DFT results

- B2CoPt (P21/m, #11): PBEsol (remark: doubtful: it includes the strain energy of another functional's geometry) ΔE_f -0.13 eV per atom